## diffusion of Ga along the Σ9 (221)[1-10] symmetric tilt grain boundary of fcc Al
DFT (PBEsol) results
remark: the same calculation in r2SCAN missed its lab check
migration energy of the Ga–vacancy pair on Al sites along [1-10]: 0.24 eV
migration energy of the Ga–vacancy pair on Al sites along [11-4]: 0.24 eV
E_m^[1-10] (Ga interstitial/interstitialcy): 0.36 eV
E_m^[11-4] (Ga interstitial/interstitialcy): 0.62 eV